First-principles data

Formula & Functional & Remark & Result \\
\hline
gas-phase reaction Sb(CF3)3 → Sb(CF3)2 + CF3 & ωB97M-V//PBE0-D3(BJ) & - & bond dissociation enthalpy, ΔH_298 229.5 kJ mol⁻¹; ΔG$_{rxn}$ at 298 K and 1 bar 174 kJ mol⁻¹; ΔG$_{rxn}$ at 500 K and 1 bar 134 kJ mol⁻¹; ΔG$_{rxn}$ at 700 K and 1 bar 95 kJ mol⁻¹ \\
gas-phase dissociation AsCl2(NHMe) → AsCl(NHMe) + Cl & PBE0-D3(BJ)//ωB97X-D3(BJ) & not checked against measurements & bond dissociation energy D_0 3.33 eV \\